First-principles data

| compound | functional | remark | result |
|---|---|---|---|
| O vacancy in amorphous In–Ga–Zn–O with a cation ratio In:Ga:Zn of 3:1:2 | HISS | a learned potential made the glass; not checked against measurements | standard deviation among sites of the lowest single-hop migration barrier of the vacancy, charge state +2 0.31 eV |
| interstitial H in amorphous In-Ga-Zn oxide (In:Ga:Zn = 1:1:2) | HSE | a learned potential made the glass; not checked against measurements; in r2SCAN it would probably ionise first at some sites | standard deviation over sites of the lowest single-hop migration barrier for H moving between metal atoms, charge state -1 0.32 eV |
| V_O filled by one H in amorphous In-Ga-O, In:Ga = 1:2 | HISS | a learned potential made the glass; not checked against measurements | standard deviation over sites of the lowest single-hop migration barrier for H moving between metal atoms, charge state +1 0.81 eV; SD over sites of the lowest one-hop barrier from H on a metal to a hydroxyl, charge state +1 0.25 eV |
| interstitial H in a non-crystalline In-Ga-Zn mixed oxide (In:Ga:Zn = 5:1:6 by moles of metal) | r²SCAN | a learned potential made the glass; not checked against measurements | σ over sites of the lowest single-hop barrier, proton hopping to another O, charge +1 0.26 eV |
| oxygen vacancy in amorphous In–Zn–O (In:Zn = 1:5) | HSE06 (relaxed in HSE06) | a learned potential made the glass; not checked against measurements | standard deviation among sites of the lowest single-hop migration barrier of the vacancy, charge state +2 0.36 eV |
| O vacancy in amorphous In–Ga–Zn–O with a cation ratio In:Ga:Zn of 2:1:3 | HSE | a learned potential made the glass; not checked against measurements | standard deviation among sites of the lowest single-hop migration barrier of the vacancy, charge state +2 0.27 eV |
| an O vacancy holding one H in amorphous In-Zn oxide (In:Zn = 1:3) | DD-PBE0 | a learned potential made the glass; not checked against measurements; in r2SCAN it would probably ionise first at some sites | SD over sites of the lowest one-hop barrier from H on a metal to a hydroxyl, charge state +1 0.29 eV |
| an O vacancy holding two H in amorphous In-Ga-Zn oxide (In:Ga:Zn = 2:3:1) | HSE06 (relaxed in HSE06) | a learned potential made the glass; not checked against measurements | between-site standard deviation of the minimum single-jump migration energy Em for going from two H on metal atoms to one on metal and one in an OH group at charge 0 0.59 eV |